Computed values

orthorhombic Al2AsIn2Sb3 in Pmm2; vdW-DF2 (remark: without LO-TO splitting); highest zone-center phonon: 294 cm-1
NaLiTeO4 in I-4; HSE06 (remark: without LO-TO splitting); highest zone-center phonon: 817 cm-1